Computed values

Sn3PbSi4C5Ge3 in Pm by r2SCAN => crystal density 5.706 g cm⁻³, mean distance to the closest neighbouring atom 2.079 Å, cell length a 6.460 Å, unit-cell edge length b 3.505 Å, cell length c 12.26 Å, lattice parameter β (conventional cell) 90.36 degrees
Al5PAs4 in R3m, (11-20) surface, 4.0 Å film by WC => E_vac − E_VBM 5.72 eV
C₄Si₃Ti in P3m1 by PBE => cell length a 3.140 Å, cell length c 10.45 Å
CuH in P63mc, (10-10) surface, 9.8 Å film by PBEsol => E_vac − E_CBM 3.90 eV
AlGa₂In₃S₃Se₃ in Cm, two-dimensional (2D) nanosheet, thickness of 3 layers by PBE0@PBE (remark: doubtful: differences from other cells or methods may come from unequal k-meshes, smearings or other settings) => E_vac − E_VBM 5.97 eV
L21 InNi₂Ti, Hf atom occupying a Ti lattice site, with 25% hafnium by LDA => electronic DOS in a window of about ±0.4 eV centered on the Fermi energy 0.765 states/eV per atom
FeNiTe₂ (iron nickel telluride) in P3̄m1, (112̄0) surface, thickness t = 3.9 Å by PBEsol (remark: doubtful) => surface energy σ 0.41 J/m^2
Ca2AgSi in Amm2, (010) surface, 7.8 Å film by PBE => mean distance to the closest neighbouring atom 2.810 Å, film thickness (nucleus to nucleus) 6.213 Å, shortest interatomic distance d_min 2.471 Å
InGa2As2Bi in P3m1, (11-20) surface, 6.4 Å film by PBE => E_vac − E_VBM 4.71 eV
ordered Ge₀.₀₆₂₅Si₀.₉₃₇₅ in Cm, neutral missing Si atom (site 12 of 15), 48-atom simulation cell by r2SCAN (remark: doubtful: the moment doesn't fit the electron count, so bands are partly filled on this k-mesh) => net μ_spin per cell 1 μB, largest local spin magnetic moment μ_spin 0.215 μB
CInN₃Zr₃ in P4/mmm by WC (remark: doubtful: it includes the strain energy of another functional's geometry) => excess enthalpy over a mechanical mixture of Pm3̄m In₄CN₃ and Pm3̄m Zr₄CN₃ 80.79 meV/atom
HfZr2N3 in C2/m, (100) surface, 6.9 Å film by PBEsol => work function 2.51 eV
Ti2CO in R-3m, neutral C interstitial, 28-atom cell, from the pure elements by PBEsol => ΔEf 4.57 eV
gamma-Ni, (111) surface, thickness t = 10.0 Å by PBEsol => surface energy σ 2.31 J/m^2 [experiment: Ni (Fm-3m): mean surface energy = 2.28 J/m² (crystal-vapor)]
HfZr₂TiO₈ (hafnium zirconium titanium oxide) in I4̄ by PBEsol (remark: doubtful: the cell and its end members may not have kept one structure) => excess enthalpy over a mechanical mixture of I41/a HfZrO₄ and I41/a ZrTiO₄ 3.396 meV/atom
B8 BaO, neutral missing O atom, 36-atom simulation cell by r2SCAN => average outward displacement of the defect's nearest neighbors 0.088 Å, largest host-atom relaxation distance 0.088 Å